| Crystal | Case | Functional | Remark | Infrared intensity (per cell, field normal to the surface) [km/mol] |
|---|---|---|---|---|
| hydroxylated α-cristobalite SiO2(101) (single silanols, 4.9 OH/nm²) | band of the symmetric C-H stretch of CH3 bonded to O (one mode per cell) at the reacting site after the step O-H* + Hf(MeCp)2Me(OMe) → O-Hf(MeCp)Me(OMe)* + MeCpH, in-plane cell area of 1.6 nm² | r2SCAN+rVV10 | not checked against measurements; the product may have lower forms | 1.7 |